According to ωB97M-V/C-PCM//B3LYP-D4, HF$_2$⁻ attack on the Si–N bond of Si(SiH$_3$)$_3$–NHSiH$_3$ (SiRN cluster model) in water (1 M etchant, 3 more waters treated explicitly, associative channel) (remark: this method missed its lab check; the change with temperature is unreliable; ωB97M-V's Si-N barriers are far below those from measured etch rates) has a log10(k$_{Eyring}$/s⁻¹) per bond at 80 °C with 1 mol/L etchant of 3.6. At the r2SCAN-D4/SMD//B3LYP-D4 level, the hydrolysis of the Si–O bond of Si(OH)$_3$-OH in aqueous solution (extra explicit H2O: 6, medium: pure water, mechanism: associative) (remark: this method missed its lab check; the change with temperature is unreliable) shows a log10 of the pseudo-first-order Eyring rate constant per bond in s⁻¹ at 80 °C in pure water of 2.1 and a log10 of the pseudo-first-order Eyring rate constant per bond in s⁻¹ at 160 °C in pure water of 2.1. According to PBE0-D3(BJ)/SMD//B3LYP-D4, the SiF$_2$-Si + ClO⁻ reaction (aqueous Si-Si oxidation, Si(100) modeled as an edge of the H-terminated Si10 cage) (oxidation in a single elementary step, 1 molar etchant, 3 more waters included explicitly) (remark: this method missed its lab check; the change with temperature is unreliable; rough, as its top isn't a saddle; only the oxidant's O transfer was searched, and its Cl transfer may be much faster) has a log10(k$_{Eyring}$/s⁻¹) per bond at 80 °C with 1 mol/L etchant of 4.7. At the r2SCAN-D4/SMD//B3LYP-D4 level, the corner-site SiF-Si bond of a Si10 cluster model of H-terminated Si(111), oxidized in water by ClO⁻ (3 additional explicit water molecules, 1 M etchant, stepwise oxidation) (remark: this method missed its lab check; the change with temperature is unreliable; the vibrations don't confirm a saddle; only the oxidant's O transfer was searched, and its Cl transfer may be much faster) shows a log10(k$_{Eyring}$/s⁻¹) per bond at 80 °C with 1 mol/L etchant of 4.9.